Simulation summary

- VNb₂Hf₂C₅ (R3m, No. 160): r²SCAN electronic DOS in a window of about ±0.4 eV centered on the Fermi energy 0.327 states/eV per atom
- Ga₆RuSr₂ (P3̄, No. 147), Hg_{Ga}, 1 out of 18: r²SCAN electronic DOS in a window of about ±0.4 eV centered on the Fermi energy 0.424 states/eV per atom
- Hg₈TaZr₇ (Fmmm, No. 69), near pair: r²SCAN+rVV10 electronic DOS in a window of about ±0.4 eV centered on the Fermi energy 0.837 states/eV per atom
- Pd3Sn2S2 (I213), Te substituting for S, 1 in 8: r²SCAN+SOC electronic DOS in a window of about ±0.4 eV centered on the Fermi energy 0.319 states/eV per atom
- Bi₉La₂Sr (P4/mmm, No. 123): GGA-PBEsol electronic DOS in a window of about ±0.4 eV centered on the Fermi energy 0.532 states/eV per atom
- molybdenum mononitride (P6₃/mmc, No. 194), Ce_{Mo} (site 1 of 2), 1 out of 16: HSEsol electronic DOS in a window of about ±0.4 eV centered on the Fermi energy 0.287 states/eV per atom
- CaPt3Al2 (P6/mmm): GGA-PBEsol electronic DOS in a window of about ±0.4 eV centered on the Fermi energy 0.304 states/eV per atom, Hill shear modulus 80.89 GPa, E_Hill 205.4 GPa, C11 258.5 GPa, C12 74.85 GPa, C13 93.62 GPa
- PdSr₃P₄ (Immm, No. 71), Ba_{Sr} (8-fold site), 1 out of 12: GGA-PBEsol electronic DOS in a window of about ±0.4 eV centered on the Fermi energy 0.302 states/eV per atom